Simulation summary

With r²SCAN, we obtain for the (11-20) surface of HgZnS2 (space group R3m) (5.9 Å film) an electron affinity of 4.17 eV.

With HSE06+D3(BJ), we obtain for a v_Cl^× center in NbSe2ICl (space group P-1, No. 2) (30-atom cell, from the pure elements) (remark: doubtful: it includes the strain energy of another functional's geometry) an E_form of 2.99 eV.

Calculations on a v_Ta^× center (next to 8 Ru, 4 Ta and 2 Ti) in Ti3Ta2NbRu6 (space group P4mm, No. 99) (24-atom cell) with AM05 yield a density of states N(E) averaged over approximately EF ± 0.4 eV of 0.452 states/eV per atom.

With GGA-PBEsol, we obtain for Ba4AgAuO4F2 (space group C2/m, No. 12) an arithmetic mean of the Voigt and Reuss shear moduli of 11.95 GPa, a modulus of elasticity (Hill average) of 33.18 GPa, a frequency of the highest optical mode at Γ in the computed cell of 588.4 cm⁻¹, a mixing energy relative to Ba2AuO2F and Ba2AgO2F in the R-3m structure of 0.154 meV per atom, a Voigt-Reuss-Hill Poisson ratio ν_VRH of 0.388 and a longitudinal wave velocity of the polycrystalline aggregate of 3.290 km s⁻¹.

With rVV10, we obtain for a Pb_As center (3-fold site) in As4Se3 (space group R-3m, No. 166) (1 in 28) an a-axis length of 3.882 Å, a unit cell dimension c of 39.27 Å, an average bond length at the dopant site (3 nearest neighbors) of 2.876 Å and a relative change in volume per atom of 1.545 %.

Calculations on W6Ag (space group R-3, No. 148) with PET-OMat-S (machine-learned potential) yield a volume of 16.3 Å³/atom.

Calculations on a (11-20)-oriented ZnAl4As4Se surface (space group R3m, No. 160) (4.0 Å film) with GGA-PBEsol yield an electron affinity of 3.73 eV.

With PET-OMat-S (machine-learned potential), we obtain for Ga substituting for B in Al3B2As5 (space group I-4m2) (1 in 10) an energy of substitution of -1.44 eV.

Calculations on a v_F^× center (6-fold site) in Rb4TlF5 (space group I4, No. 79) (40-atom cell, from the pure elements) with WC (remark: doubtful: it includes the strain energy of another functional's geometry) yield an E_form of 5.73 eV.

With GGA-PBEsol, we obtain for Hg substituting for Ag in AgH3NBr (space group P21/m) (1 in 8) an energy of substitution of 0.79 eV.

With vdW-DF3-opt1, we obtain for the (10-10) surface of RhNiP (space group P-62m) (20.4 Å film) (remark: doubtful: it includes the strain energy of another functional's geometry) a surface energy γ of 1.85 J/m2.

With MACE-MPA-0 (machine-learned potential), we obtain for a Ni_Mo^× center (next to 6 Mo, 4 Ni and 2 W) in ordered W1.5Mo1.5Ni (space group P4mm, No. 99) (32-atom cell, from the pure elements) an E_form of -0.16 eV.

With r²SCAN, we obtain for Ti2CoIn (space group P-1, No. 2) a density of states N(E) averaged over approximately EF ± 0.4 eV of 0.801 states/eV per atom.

With MACE-MPA-0 (machine-learned potential), we obtain for an As_Si center (next to 1 Ge, 4 Si and 5 W) in W3GeSi5 (space group Fmm2, No. 42) (1 in 15) an energy of substitution of 1.31 eV.

Calculations on NaGaSe2 (space group I-42d, No. 122) with HSE yield a formation energy per atom of -0.99 eV per atom.

Calculations on Ga substituting for Al (12-fold site) in CoAl4 (space group I4/mmm) (1 in 36) with GGA-PBEsol yield a density of states N(E) averaged over approximately EF ± 0.4 eV of 0.438 states/eV per atom.

With r²SCAN, we obtain for a (101) film of TiAg (about 14 Å thick, with Cd for the outermost Ag) a density of states N(E) averaged over approximately EF ± 0.2 eV of 0.621 states/eV per atom.

With BLYP, we obtain for a C_i^× center in TaIrSi (space group Pnma, No. 62) (24-atom cell, from the pure elements) (remark: doubtful: it includes the strain energy of another functional's geometry) an E_form of 2.45 eV.

With r2SCAN+D3(BJ), we obtain for As substituting for Se (site 6 of 6) in TaW3Se6Te2 (space group P3m1) (1 in 18) an a-axis length of 3.394 Å, a unit cell dimension c of 26.41 Å, an average bond length at the dopant site (3 nearest neighbors) of 2.536 Å and a relative change in volume per atom of -0.518 %.

Calculations on a (10-10)-oriented Rb2CdSnCl6 surface (space group R-3, No. 148) (4.4 Å film) with HSE yield a calculated lowest direct bandgap of 4.812 eV.

With WC, we obtain for the (010) surface of Ca2CoTeO6 (space group P21/c) (5.6 Å film) a largest local magnetic moment (spin contribution) of 2.417 μ_B.

Calculations on Li2CaI4 (space group C2/m, No. 12) with PET-OMat-S (machine-learned potential) yield a volume of 37.9 Å³/atom.

Calculations on a (11-20)-oriented Hf6ZrTi2 surface (space group P6/mmm, No. 191) (9.7 Å film) with HSE yield a calculated bandgap of 0.00 eV.

With GGA-PBEsol, we obtain for a (100)-oriented perovskite LaYO3 surface (12.1 Å film) an ionisation energy of 5.21 eV.